With PBE force theorem, Monte Carlo, we obtain for FePbF7 [P21] (transition: Néel) an antiferromagnetic ordering temperature T_N (force theorem) of 86 K. With PBE force theorem, Monte Carlo, we obtain for IrMnSrO6 [P312] (transition: Néel) an antiferromagnetic ordering temperature T_N (force theorem) of 278 K. With PBE force theorem, Monte Carlo, we obtain for Rb2HgNiF6 [Fm-3m] (transition: Néel) an antiferromagnetic ordering temperature T_N (force theorem) of 38 K. Calculations on PdMnK2F6 [P4/m] (transition: Néel) with PBE force theorem, Monte Carlo yield an antiferromagnetic ordering temperature T_N (force theorem) of 553 K. With PBE force theorem, Monte Carlo, we obtain for Ga4PdMn [P42/mmc] (transition: Néel) an antiferromagnetic ordering temperature T_N (force theorem) of 335 K. With PBE force theorem, Monte Carlo, we obtain for MnCl (manganese monochloride) [R-3m] (transition: Néel) an antiferromagnetic ordering temperature T_N (force theorem) of 406 K. Calculations on Mn2Au [I4/mmm] (transition: Néel) with PBE force theorem, Monte Carlo yield an antiferromagnetic ordering temperature T_N (force theorem) of 1406 K.